Relaxed structures from a DFT study of CHC(O)CHCC adsorbed on Al/Ru-terminated RuAl(110)

They can include metastable forms and reference structures, such as a clean host or a free molecule. Learned potentials proposed many of the starting structures, and made any amorphous part.

A slab (Al32C5H2ORu32), relaxed in rev-vdW-DF2 with the first 32 atoms held:
72
Lattice="10.3674 0 0 -3.4558 9.7744 0 0 0 22.5" pbc="T T F"
Ru 0.864 1.222 6
Al 3.456 1.222 6
Ru 6.048 1.222 6
Al 8.639 1.222 6
Al 0 3.665 6
Ru 2.592 3.665 6
Al 5.184 3.665 6
Ru 7.776 3.665 6
Ru -0.864 6.109 6
Al 1.728 6.109 6
Ru 4.32 6.109 6
Al 6.912 6.109 6
Al -1.728 8.553 6
Ru 0.864 8.553 6
Al 3.456 8.553 6
Ru 6.048 8.553 6
Al 0 0 8.116
Ru 2.592 0 8.116
Al 5.184 0 8.116
Ru 7.776 0 8.116
Ru -0.864 2.444 8.116
Al 1.728 2.444 8.116
Ru 4.32 2.444 8.116
Al 6.912 2.444 8.116
Al -1.728 4.887 8.116
Ru 0.864 4.887 8.116
Al 3.456 4.887 8.116
Ru 6.048 4.887 8.116
Ru -2.592 7.331 8.116
Al 0 7.331 8.116
Ru 2.592 7.331 8.116
Al 5.184 7.331 8.116
Ru 0.889 1.227 10.22
Ru 6.07 1.24 10.181
Al 8.668 1.222 10.22
Ru 7.775 3.644 10.186
Al 0.018 3.667 10.205
Ru 2.603 3.664 10.245
Al 5.186 3.664 10.182
Ru -0.867 6.098 10.229
Ru 4.299 6.112 10.222
Al 6.889 6.069 10.202
Al 3.477 8.543 10.184
Ru 6.06 8.536 10.209
Al -1.734 8.571 10.191
Al 3.466 1.232 10.252
Al 1.713 6.102 10.28
Ru 0.862 8.549 10.251
Al -0.244 7.408 12.248
Ru 7.61 7.391 12.241
Al 1.931 9.771 12.185
Al 6.978 2.375 12.339
Ru -0.851 2.532 12.303
Al 1.718 2.496 12.317
Al 3.477 4.844 12.309
Ru 6.014 4.777 12.299
Al 8.551 4.91 12.282
Ru 4.426 9.705 12.281
Ru 2.609 0.022 12.426
Al 0.043 0.11 12.367
Al 5.137 7.222 12.378
Ru 4.369 2.394 12.462
Ru 0.922 4.899 12.492
Ru 2.614 7.32 12.457
C 4.084 0.856 13.657
O 0.01 6.491 13.83
C 2.243 5.81 13.913
C 0.613 9.307 13.934
C 1.302 6.89 14.14
C 1.573 8.289 14.349
H 2.915 5.438 14.698
H 2.402 8.59 14.997

A slab (Al32C5H2ORu32), relaxed in rev-vdW-DF2 with the first 32 atoms held:
72
Lattice="10.3674 0 0 -3.4558 9.7744 0 0 0 22.5" pbc="T T F"
Ru 0.864 1.222 6
Al 3.456 1.222 6
Ru 6.048 1.222 6
Al 8.639 1.222 6
Al 0 3.665 6
Ru 2.592 3.665 6
Al 5.184 3.665 6
Ru 7.776 3.665 6
Ru -0.864 6.109 6
Al 1.728 6.109 6
Ru 4.32 6.109 6
Al 6.912 6.109 6
Al -1.728 8.553 6
Ru 0.864 8.553 6
Al 3.456 8.553 6
Ru 6.048 8.553 6
Al 0 0 8.116
Ru 2.592 0 8.116
Al 5.184 0 8.116
Ru 7.776 0 8.116
Ru -0.864 2.444 8.116
Al 1.728 2.444 8.116
Ru 4.32 2.444 8.116
Al 6.912 2.444 8.116
Al -1.728 4.887 8.116
Ru 0.864 4.887 8.116
Al 3.456 4.887 8.116
Ru 6.048 4.887 8.116
Ru -2.592 7.331 8.116
Al 0 7.331 8.116
Ru 2.592 7.331 8.116
Al 5.184 7.331 8.116
Ru 0.855 1.214 10.201
Al 3.474 1.204 10.208
Ru 6.047 1.235 10.215
Al 8.634 1.227 10.204
Ru 2.545 3.621 10.186
Al 5.206 3.675 10.242
Ru 7.777 3.676 10.244
Ru -0.856 6.107 10.213
Al 1.723 6.125 10.228
Ru 4.318 6.138 10.21
Al 6.902 6.11 10.229
Al -1.724 8.548 10.2
Ru 0.884 8.55 10.204
Al 3.471 8.58 10.227
Ru 6.059 8.563 10.205
Al -0.026 3.666 10.273
Al 3.415 4.751 12.069
Ru 7.815 0.087 12.314
Al 1.737 2.307 12.289
Ru 4.352 2.364 12.301
Al 6.901 2.499 12.329
Al 8.553 4.946 12.302
Ru -2.578 7.371 12.3
Al 0.009 7.363 12.297
Al 5.226 7.442 12.35
Ru -0.821 9.719 12.275
Al 1.784 9.732 12.316
Al 0.013 0.029 12.357
Ru 2.654 7.296 12.392
Ru -0.793 2.493 12.49
Ru 0.757 5.003 12.499
Ru 5.931 4.983 12.468
C 4.466 5.58 13.65
O 2.499 2.913 13.878
C 3.176 5.867 13.926
C 0.157 3.601 13.979
C 1.581 3.875 14.186
C 1.936 5.259 14.416
H -0.534 3.933 14.771
H 1.293 5.859 15.064
